DFT results

Compound; Case; Functional; Remark; Result
a single Na adatom on monolayer 1T-SnS2; -; transition-state theory on r2SCAN+rVV10; "this method missed its lab check on barriers; may depend on the cell and k-mesh"; "rate constant k_hop(25 °C) per path, easiest direction 2.6e+10 s⁻¹; rate constant k_hop(100 °C) per path, easiest direction 6.5e+10 s⁻¹"
DD process e⁻ + NbCl₅(THF) → NbCl₅⁻ + THF⁺ + e⁻ in the gas phase; thf: tetrahydrofuran; ωB97M-V//ωB97X-D3(BJ); not checked against measurements; reaction threshold energy from thermochemistry at 0 K 6.82 eV
aluminum nitride; phosphorus incorporated on the nitrogen sublattice, net magnetization 0 μB (q = +4), 1 μB (q = +3); hybrid DFT (HSE06); "it has rearranged away from the named sites; the same atoms are lower as another defect; a lower electronic state was found; an unsure charge correction; such values missed their lab check"; "Franck–Condon energy EFC in final charge state +4, from the ground-state geometry of initial charge state +3 1.33 eV; Franck–Condon energy EFC in final charge state +3, from the ground-state geometry of initial charge state +4 2.61 eV"
palladium at a Σ = 19 (331)[1-10] symmetrical tilt boundary in an fcc copper bicrystal; solute at the Cu site with the most free volume, 1 atom per 1.11 nm²; DFT (r2SCAN); this method missed its lab check; E_seg vs. substitutional solute in bulk Cu (E_seg < 0: segregation favored) -0.10 eV